First-principles data

With DFT (r2SCAN), we obtain for ZnSrC2O6 [R-3, No. 148] an average electron effective mass of 0.93 mₑ. With PET-MAD-S 1.6 (machine-learned potential), we obtain for PdMo2Hf3 [P4/mmm, No. 123] (remark: without LO-TO splitting) a top zone-centre optical mode of 201 1/cm.